Calculated properties

## La7PtNb24O72 in P1
HSE06 results
calculated band gap: 2.44 eV

## Mg16S15Br in I-43m
r²SCANh results
calculated band gap: 0.00 eV

## Cu3PSe3S in Cm
HSE06 results
calculated band gap: 1.13 eV

## La2Ba2Se5 in Cmce
DD-RSH-CAM with spin-orbit coupling results
calculated band gap: 2.30 eV